Simulation summary

When the (10-10) surface of Mg3RuPd2Sn3 (P-62m) (6.6 Å film) is calculated with HISS, the work function is 4.30 eV.